{"compound": "In2PtPdBa", "space_group": "P4/nmm", "method": "r2SCAN", "calculated band gap with spin-orbit coupling [eV]": 0.00}
{"compound": "RuCoMg2Ge2", "space_group": "Ibam", "method": "r2SCAN", "bulk modulus [GPa]": 101}
{"compound": "C8H10BaN2O7", "space_group": "C2/c", "method": "r2SCAN+rVV10", "field gradient Vzz (Ba) [×10²¹ V/m²]": 5.62, "field gradient's asymmetry (Ba)": 0.16, "quadrupole coupling size (Ba) [MHz]": 32.1, "highest NQR line (Ba) [MHz]": 16.1, "field gradient Vzz (N) [×10²¹ V/m²]": -8.31, "field gradient's asymmetry (N)": 0.09}
{"compound": "Zr5Si2Bi", "space_group": "I4/mcm", "method": "r2SCAN", "electrons per atom (filled shells, Bi 6p)": 3.6, "band centre from the Fermi level (filled shells, Bi 6p) [eV]": -3.35}
{"compound": "PtTaSi", "space_group": "P-62m", "method": "r2SCAN", "mean Bader basin volume (Ta) [Å³]": 13.8, "mean Bader basin volume (Pt) [Å³]": 19.9, "mean Bader basin volume (Si) [Å³]": 11.6}
{"compound": "Sn2Rh3Ca", "space_group": "P6mm", "method": "r2SCAN", "unscreened plasma energy of free electrons [eV]": 5.06, "least unscreened plasma energy over polarisations [eV]": 3.13, "lowest plasmon [eV]": 11.09, "plasmonic quality −ε1/ε2 at 633 nm": 0.67, "sunlight absorbed by an opaque piece [%]": 42, "daylight through a 10 nm film [%]": 40}
{"compound": "Ba3B4H12O3", "space_group": "Cmc2_1", "method": "r2SCAN shifted to the HSE06 gap", "onset of direct absorption at 1 per μm [eV]": 6.42, "calculated onset above band gap [eV]": 1.01, "onset of direct absorption at 10 per μm [eV]": 7.41, "direct absorption at 589 nm [per μm]": 0.00, "efficiency of an ideal solar cell 0.5 μm thick by direct absorption [%]": 0.0}
{"compound": "Rb2Pb3Br8", "space_group": "C2/m", "method": "r2SCAN shifted to the HSE06 gap + spin-orbit coupling", "onset of direct absorption at 1 per μm [eV]": 3.52, "calculated onset above band gap [eV]": 0.16, "onset of direct absorption at 10 per μm [eV]": 3.76, "direct absorption at 589 nm [per μm]": 0.00, "efficiency of an ideal solar cell 0.5 μm thick by direct absorption [%]": 1.2}